First-principles data

At the PBE0 level, Ba2CoZr3F20 (P1) shows a formation enthalpy of -3.56 eV atom⁻¹.
At the r²SCAN+rVV10 level, rhombohedral Bi (R-3m) (no spin) shows a formation enthalpy of 0.00 eV atom⁻¹.
According to r2SCAN meta-GGA, L21 CuAuZn₂ has a formation enthalpy of -0.16 eV atom⁻¹.
At the DFT (PBEsol) level, BaRuGa3 (Pm-3m) shows a formation enthalpy of -0.48 eV atom⁻¹.